{"formula": "Co", "sg": "No. 194", "case": "(0001) cleavage through a layer of substitutional Ta on Co sites, tantalum sheet concentration 4.78/nm², equivalent to 1 in every 4 primitive planar cells, neutral supercell, split at an interlayer distance of 1.98 Å", "xc": "r2SCAN+rVV10 on rescaled PBEsol geometries", "remark": "not checked against measurements", "relaxed work of separation W_sep (both surfaces combined) [J/m^2]": 5.10}